Calculated properties

Calculations on the gas-phase reaction LaCl3(thf) → LaCl3 + THF (thf: tetrahydrofuran) with ωB97M(2)//PBE0-D3(BJ) (remark: not checked against measurements) yield a bond dissociation enthalpy at 298 K of 131.3 kJ/mol. With PBE0-D3(BJ), we obtain for the gas-phase reaction ZrF4(NH2Me) → ZrF4 + MeNH2 (remark: not checked against measurements) a bond dissociation enthalpy at 298 K of 99.3 kJ/mol and a reaction entropy at 298 K and 1 bar of 142 J/(mol K). Calculations on the gas-phase reaction MoO2Cl2(OMe2) → MoO2Cl2 + Me2O with ωB97M-V//PBE0-D3(BJ) (remark: this method missed its lab check) yield a bond dissociation enthalpy at 298 K of 45.9 kJ/mol, a Gibbs energy of reaction at 298 K and 1 bar of 0.0 kJ/mol, a Gibbs energy of reaction at 500 K and 1 bar of -32 kJ/mol and a Gibbs energy of reaction at 700 K and 1 bar of -63 kJ/mol. Calculations on the gas-phase reaction MoF3Cl2 → MoF2Cl2 + F with ωB97M(2)//PBE0-D3(BJ) yield a bond dissociation enthalpy at 298 K of 364.1 kJ/mol. Calculations on the gas-phase reaction RhCp(vtms)(CO) → RhCp(vtms) + CO (vtms: vinyltrimethylsilane) with ωB97M-V//PBE0-D3(BJ) (remark: not checked against measurements) yield a bond dissociation enthalpy at 298 K of 151.7 kJ/mol, a Gibbs energy of reaction at 298 K and 1 bar of 108 kJ/mol, a Gibbs energy of reaction at 500 K and 1 bar of 77 kJ/mol and a Gibbs energy of reaction at 700 K and 1 bar of 46 kJ/mol. With r²SCAN-D4//PBE0-D3(BJ), we obtain for the gas-phase reaction SiH3(OtBu) → SiH2(OtBu) + H a bond dissociation enthalpy at 298 K of 366.0 kJ/mol. Calculations on the gas-phase reaction ScCl2(OtBu) → ScCl2 + OtBu with r²SCAN-D4//PBE0-D3(BJ) (remark: not checked against measurements) yield a bond dissociation enthalpy at 298 K of 483.5 kJ/mol. With CCSD(T)//PBE0-D3(BJ), we obtain for the gas-phase reaction InMe2(OPh) → InMe2 + OPh (remark: not checked against measurements) a bond dissociation enthalpy at 298 K of 288.2 kJ/mol. Calculations on the gas-phase reaction BCl2(NEt2) → BCl2 + NEt2 with r²SCAN-D4//PBE0-D3(BJ) (remark: not checked against measurements) yield a bond dissociation enthalpy at 298 K of 480.7 kJ/mol. With CCSD(T)//PBE0-D3(BJ), we obtain for the gas-phase reaction YCp3(NCMe) → YCp3 + MeCN (NCMe: acetonitrile) (remark: not checked against measurements) a bond dissociation enthalpy at 298 K of 63.8 kJ/mol. Calculations on the gas-phase reaction W(NtBu)2I2 → W(NtBu)2I + I with r²SCAN-D4//PBE0-D3(BJ) yield a bond dissociation enthalpy at 298 K of 314.8 kJ/mol. With CCSD(T)//PBE0-D3(BJ), we obtain for the gas-phase reaction Si(GeH3)Cl3 → SiCl3 + GeH3 a bond dissociation enthalpy at 298 K of 311.3 kJ/mol. Calculations on the gas-phase reaction GaH(NMe2)2 → GaH(NMe2) + NMe2 with r²SCAN-D4//PBE0-D3(BJ) (remark: not checked against measurements) yield a bond dissociation enthalpy at 298 K of 285.5 kJ/mol. With PBE0-D3(BJ), we obtain for the gas-phase reaction LaCp3(OH2) → LaCp3 + H2O (remark: not checked against measurements) a bond dissociation enthalpy at 298 K of 51.3 kJ/mol and a reaction entropy at 298 K and 1 bar of 115 J/(mol K). With r²SCAN-D4//PBE0-D3(BJ), we obtain for the gas-phase reaction GeHMe3 → GeMe3 + H a bond dissociation enthalpy at 298 K of 346.6 kJ/mol. With r²SCAN-D4//PBE0-D3(BJ), we obtain for the gas-phase reaction CBr2 → CBr + Br (remark: the program warned about an electronic state) a bond dissociation enthalpy at 298 K of 268.7 kJ/mol. Calculations on the gas-phase reaction LaCp3(AsH3) → LaCp3 + AsH3 with ωB97M-V//PBE0-D3(BJ) (remark: not checked against measurements) yield a bond dissociation enthalpy at 298 K of 41.5 kJ/mol, a Gibbs energy of reaction at 298 K and 1 bar of 0.0 kJ/mol, a Gibbs energy of reaction at 500 K and 1 bar of -30 kJ/mol and a Gibbs energy of reaction at 700 K and 1 bar of -60 kJ/mol. Calculations on the gas-phase reaction Hf(OMe)3(SH) → Hf(OMe)3 + SH with CCSD(T)//PBE0-D3(BJ) (remark: not checked against measurements) yield a bond dissociation enthalpy at 298 K of 397.2 kJ/mol. With CCSD(T)//PBE0-D3(BJ), we obtain for the gas-phase reaction InMe2F → InMe2 + F (remark: not checked against measurements) a bond dissociation enthalpy at 298 K of 505.7 kJ/mol. With ωB97M(2)//PBE0-D3(BJ), we obtain for the gas-phase reaction Co(CO)2(NO)(OH2) → Co(CO)2(NO) + H2O (remark: this method missed its lab check) a bond dissociation enthalpy at 298 K of 58.5 kJ/mol. With ωB97M-V//PBE0-D3(BJ), we obtain for the gas-phase reaction GeH3(OtBu) → GeH3 + OtBu (remark: not checked against measurements) a bond dissociation enthalpy at 298 K of 359.2 kJ/mol, a Gibbs energy of reaction at 298 K and 1 bar of 310 kJ/mol, a Gibbs energy of reaction at 500 K and 1 bar of 276 kJ/mol and a Gibbs energy of reaction at 700 K and 1 bar of 242 kJ/mol. Calculations on the gas-phase reaction Ga(dmap)3 → Ga(dmap)2 + dmap (dmap: 1-dimethylamino-2-propoxo) with r²SCAN-D4//PBE0-D3(BJ) (remark: not checked against measurements) yield a bond dissociation enthalpy at 298 K of 349.7 kJ/mol. With ωB97M(2)//PBE0-D3(BJ), we obtain for the gas-phase reaction Ba(OH)2 → Ba(OH) + OH (remark: not checked against measurements) a bond dissociation enthalpy at 298 K of 435.5 kJ/mol. Calculations on the gas-phase reaction ScCp2Br → ScCp2 + Br with ωB97M(2)//PBE0-D3(BJ) (remark: not checked against measurements) yield a bond dissociation enthalpy at 298 K of 435.9 kJ/mol. Calculations on the gas-phase reaction GaF3 → GaF2 + F with ωB97M-V//PBE0-D3(BJ) (remark: not checked against measurements) yield a bond dissociation enthalpy at 298 K of 494.5 kJ/mol, a Gibbs energy of reaction at 298 K and 1 bar of 451 kJ/mol, a Gibbs energy of reaction at 500 K and 1 bar of 422 kJ/mol and a Gibbs energy of reaction at 700 K and 1 bar of 392 kJ/mol. With CCSD(T)//PBE0-D3(BJ), we obtain for the gas-phase reaction ZnH(NEtMe) → ZnH + NEtMe (remark: not checked against measurements) a bond dissociation enthalpy at 298 K of 319.4 kJ/mol. Calculations on the gas-phase reaction NHCl2 → NHCl + Cl with ωB97M(2)//PBE0-D3(BJ) (remark: not checked against measurements) yield a bond dissociation enthalpy at 298 K of 198.5 kJ/mol. With PBE0-D3(BJ), we obtain for the gas-phase reaction HfH3 → HfH2 + H (remark: not checked against measurements) a bond dissociation enthalpy at 298 K of 307.1 kJ/mol and a reaction entropy at 298 K and 1 bar of 100 J/(mol K). With CCSD(T)//PBE0-D3(BJ), we obtain for the gas-phase reaction BeCl2 → BeCl + Cl (remark: not checked against measurements) a bond dissociation enthalpy at 298 K of 536.6 kJ/mol. With r²SCAN-D4//PBE0-D3(BJ), we obtain for the gas-phase reaction SeH(CF3) → SeH + CF3 a bond dissociation enthalpy at 298 K of 254.2 kJ/mol. Calculations on the gas-phase reaction BiCl2(NH2) → BiCl2 + NH2 with PBE0-D3(BJ) (remark: not checked against measurements) yield a bond dissociation enthalpy at 298 K of 230.4 kJ/mol and a reaction entropy at 298 K and 1 bar of 148 J/(mol K). Calculations on the gas-phase reaction NbCl5(C2H4) → NbCl5 + C2H4 with ωB97M-V//PBE0-D3(BJ) (remark: not checked against measurements) yield a bond dissociation enthalpy at 298 K of 25.1 kJ/mol, a Gibbs energy of reaction at 298 K and 1 bar of -18 kJ/mol, a Gibbs energy of reaction at 500 K and 1 bar of -46 kJ/mol and a Gibbs energy of reaction at 700 K and 1 bar of -74 kJ/mol.